Formula, Space group, Case, Functional, Remark, Surface energy per unit area [J/m^2]
FeCo2B(121) surface, "Pnma, no. 62", -, DFT (r2SCAN), -, 2.68
Na4SeS(101) surface, "P4/mmm, no. 123", -, r2SCAN+rVV10, -, 0.34
Mn4FeAl5(105) surface, "P4/mmm, no. 123", -, DFT (r2SCAN), -, 1.57
NaV3O8(100) surface, "P2_1/m, no. 11", -, DFT (r2SCAN), -, 0.40
G-phase Hf6Co7Al16(110) surface, -, -, DFT (r2SCAN), -, 2.06
Sr2Ga(001) surface, "Pnma, no. 62", -, r2SCAN+rVV10, -, 0.41
tetragonal spinel LiZnNbO4, P4322, (100) surface, DFT (r2SCAN), may be polar, 1.30
Ti2Be2Ga(310) surface, "P4/mbm, no. 127", -, DFT (r2SCAN), -, 2.41
berlinite (AlPO4), P3121, (01-11) surface, r2SCAN+rVV10, -, 1.31
Be15FeO16(041) surface, "Cm, no. 8", -, DFT (r2SCAN), -, 1.35
YFe3Al2(201) surface, "Cmmm, no. 65", -, DFT (r2SCAN), -, 1.70
CdBeTe2(100) surface, "Pna2_1, no. 33", -, r2SCAN+rVV10, -, 0.41
CeNBr, P4/nmm, (001) surface, r2SCAN+rVV10, -, 0.18
Ti3NiZn2, P-3m1, (10-10) surface, r2SCAN+rVV10, -, 2.13
NiCdBi(111) surface, "F-43m, no. 216", spin polarisation off, RPBE, -, 0.48
SrZn4Ge3(112) surface, "P4/mmm, no. 123", -, DFT (r2SCAN), -, 0.75
NaHf4N5(011) surface, "Immm, no. 71", -, DFT (r2SCAN), -, 1.46
Ni8GaAs2(001) surface, "Immm, no. 71", spin polarisation off, r2SCAN+rVV10, -, 1.88
Ca2Ir(111) surface, "Fm-3m, no. 225", -, DFT (r2SCAN), -, 0.66
Cs6PdSn2(0001) surface, "R-3m, no. 166", -, DFT (r2SCAN), -, 0.12
La3In5O12, Ia-3d, (100) surface, DFT (r2SCAN), may be polar, 1.30
PdSnSe2(111) surface, "Pmn2_1, no. 31", -, r2SCAN+rVV10, -, 0.59
inverse perovskite Yb3SnO(111) surface, -, -, r2SCAN+rVV10, -, 1.36
Sc2SiTe(101) surface, "I4_1/amd, no. 141", -, r2SCAN+rVV10, -, 0.86